First-principles data

Formula & Symmetry & Case & Theory & Summed spin population Σρ(Hf) [electrons] & Summed spin population Σρ(O) [electrons] & Summed spin population Σρ(Ta) [electrons] \\
\hline
monoclinic hafnium oxide & #14 & Ta_i, defect charge +2, electron spin 1/2, point symmetry ~C1 & PBEsol on HSE06 geometries & 0.25 & 0.31 & 0.45 \\